First-principles data

Within DFT-HSE06, neutral antisite selenium on the tellurium sublattice in rhombohedral Ge4S2SeTe in R3m (periodic cell with 32 atoms) is found to have a calculated largest Eg near the Fermi energy of 0.589 eV and a calculated gap between the highest occupied and lowest unoccupied levels of 0.589 eV.
An aluminum-on-germanium substitution in monoclinic K2Cu2GeS4 in P2/c (site fraction 1/4) was studied in ωB97X, where its calculated gap between the highest occupied and lowest unoccupied levels equals 4.724 eV, its net magnetic moment of the simulation cell (spin only) equals 1 μ_B and its maximum local spin moment equals 0.166 μ_B.